When Hf2Zr2Al3 [P6/mmm] is calculated with HSE, the formation energy is -0.48 eV atom⁻¹. We ran r²SCAN on CoIrO₆Pb [No. 163] and found that its formation energy is -1.01 eV atom⁻¹. We ran GGA-PBEsol on AuKSe₂ [No. 127] and found that its formation energy is -0.57 eV atom⁻¹. When Sb2Se3S [Cm] is calculated with LDA (remark: doubtful: it includes the strain energy of another functional's geometry), the formation energy is -0.22 eV atom⁻¹. When O₂Rb₅RhS [No. 123] is calculated with GGA-PBEsol, the formation energy is -0.93 eV atom⁻¹. When Cl₆In₂KY [No. 146] is calculated with HSE, the formation energy is -1.77 eV atom⁻¹. We ran r²SCAN on Co₂MgSi [No. 225] and found that its formation energy is -0.21 eV atom⁻¹. When Cu₂NbNi₂Ti [No. 164] is calculated with RPA@r2SCAN, the formation energy is -0.11 eV atom⁻¹. When Ni₇Ta [No. 12] (FM spin arrangement) is calculated with SCAN+rVV10 (remark: doubtful: it includes the strain energy of another functional's geometry), the formation energy is -0.13 eV atom⁻¹. When CdMgRh₈Sn₂Zn₄ [No. 139] is calculated with WC (remark: doubtful: it includes the strain energy of another functional's geometry), the formation energy is -0.43 eV atom⁻¹. When Sc5Ag4Al [P4/mmm] is calculated with TM (remark: doubtful: it includes the strain energy of another functional's geometry), the formation energy is -0.27 eV atom⁻¹. We ran r2SCAN-L on Ag₃Hf₄Ru [No. 123] and found that its formation energy is -0.08 eV atom⁻¹. We ran vdW-DF-cx on Cs₃F₆Ti [No. 139] (remark: doubtful: it includes the strain energy of another functional's geometry) and found that its formation energy is -3.32 eV atom⁻¹. We ran SevenNet-l3i5 (machine-learned potential) on Hf4MoSi3 [I4/mcm] and found that its formation energy is -0.72 eV atom⁻¹. When Ag2CoAl3 [P4/mmm] is calculated with GGA-PBEsol, the formation energy is -0.25 eV atom⁻¹. When Ag₃SSe₃V [No. 160] is calculated with PET-OMat-S+D3(BJ) (machine-learned potential), the formation energy is -0.24 eV atom⁻¹. We ran PET-OMat-S (machine-learned potential) on Au₂CaSi₂Sr [No. 164] and found that its formation energy is -0.66 eV atom⁻¹. When Ti6W5Ru [Immm] is calculated with r²SCAN, the formation energy is -0.04 eV atom⁻¹. We ran PBEsol+D3(BJ) on Al₃BGa₂N₆ [No. 146] (remark: doubtful: it includes the strain energy of another functional's geometry) and found that its formation energy is -1.07 eV atom⁻¹. When FeCo3Ni3 [Cm] is calculated with HSE (remark: doubtful: it includes the strain energy of another functional's geometry), the formation energy is -0.11 eV atom⁻¹. We ran r²SCAN on Al5N3As2 [Cm] and found that its formation energy is -0.94 eV atom⁻¹. When Al₂W₃ [No. 166] is calculated with RPA@r2SCAN, the formation energy is 0.05 eV atom⁻¹. When LaO₄Sc₂ [No. 63] is calculated with HSE, the formation energy is -3.44 eV atom⁻¹. When FInO₃Se [No. 2] is calculated with GGA-PBEsol, the formation energy is -1.43 eV atom⁻¹. When Cr₃Ti₂W [No. 123] is calculated with BEEF-vdW, the formation energy is 0.03 eV atom⁻¹. When A15 SbV₃ [No. 223] is calculated with LDA (remark: doubtful: it includes the strain energy of another functional's geometry), the formation energy is -0.21 eV atom⁻¹. When TiY₅Zn₆ [No. 71] is calculated with HSE (remark: doubtful: it includes the strain energy of another functional's geometry), the formation energy is -0.30 eV atom⁻¹. When HfZr2Ni4Ge2Si2 [Immm] is calculated with PET-OMat-S (machine-learned potential), the formation energy is -0.79 eV atom⁻¹. We ran revTPSS on Au₂Nb [No. 227] (remark: doubtful: it includes the strain energy of another functional's geometry) and found that its formation energy is 0.30 eV atom⁻¹. When SnZr₂ [No. 194] is calculated with LAK (remark: doubtful: it includes the strain energy of another functional's geometry), the formation energy is -0.42 eV atom⁻¹. When Fe₂Mn [No. 63] is calculated with GGA-PBEsol, the formation energy is 0.03 eV atom⁻¹. When Zr4NiPd3P4 [Fmm2] is calculated with PET-OMat-S (machine-learned potential) (remark: doubtful: it includes the strain energy of another functional's geometry), the formation energy is -0.61 eV atom⁻¹.